Simulation summary

PBE run on MoSeTe, sheet finished: highest zone-centre vibration of the computed cell = 313.2 cm⁻¹
SevenNet-0 (machine-learned potential) run on Sr2ZrPbO6 [P4/mbm] finished: highest zone-centre vibration of the computed cell = 739.3 cm⁻¹
r²SCAN run on rhombohedral ScGaO₃ [No. 161] finished: highest zone-centre vibration of the computed cell = 664.4 cm⁻¹
PBE run on ordered PtSe₀.₅S₁.₅, two-dimensional (2D) nanosheet finished: highest zone-centre vibration of the computed cell = 333.4 cm⁻¹
r²SCAN run on trigonal CsScW₂O₈ [No. 164] finished: highest zone-centre vibration of the computed cell = 1018 cm⁻¹
PBEsol run on cubic Mg₄SO₃ [No. 221] finished: highest zone-centre vibration of the computed cell = 605.9 cm⁻¹
r²SCAN run on monoclinic Ga₄Al₂PN₅ [No. 5] finished: highest zone-centre vibration of the computed cell = 685.2 cm⁻¹, energy of mixing from Ga2AlN3 and Ga2AlP3 in the I-4m2 structure = 179.1 meV/atom
r²SCAN run on rhombohedral AgBiO₂ [No. 166] finished: highest zone-centre vibration of the computed cell = 552.0 cm⁻¹
PET-OMat-S (machine-learned potential) run on monoclinic Sc₃B₅N₈ [No. 8] finished: highest zone-centre vibration of the computed cell = 1274 cm⁻¹
r²SCAN run on SnZrS₂Se₂, two-dimensional (2D) nanosheet finished: highest zone-centre vibration of the computed cell = 321.1 cm⁻¹
PET-OMAD-S (machine-learned potential) run on CsKAgBiI5Br [Imm2] finished: highest zone-centre vibration of the computed cell = 142.5 cm⁻¹
MACE-MPA-0 (machine-learned potential) run on Sr3ZrHfTiO9 [Amm2] finished: highest zone-centre vibration of the computed cell = 822.4 cm⁻¹
r2SCAN+D3(BJ) run on cubic ordered AgBr₀.₂₅Cl₀.₇₅ [No. 215] finished: highest zone-centre vibration of the computed cell = 202.2 cm⁻¹, energy of mixing from AgBr and AgCl in the F-43m structure = 0.544 meV/atom
r²SCAN run on tetragonal ordered AgBr₀.₅Cl₀.₅ [No. 115] finished: highest zone-centre vibration of the computed cell = 189.1 cm⁻¹, energy of mixing from AgBr and AgCl in the F-43m structure = 1.076 meV/atom
MACE-MPA-0 (machine-learned potential) run on monoclinic ScInTa₂O₈ [No. 8] finished: highest zone-centre vibration of the computed cell = 937.9 cm⁻¹
SevenNet-0 (machine-learned potential) run on cubic ordered Si₀.₆₂₅Ge₀.₃₇₅ [No. 215] finished: highest zone-centre vibration of the computed cell = 367.6 cm⁻¹, energy of mixing from Ge and Si in the Fd-3m structure = -9.170 meV/atom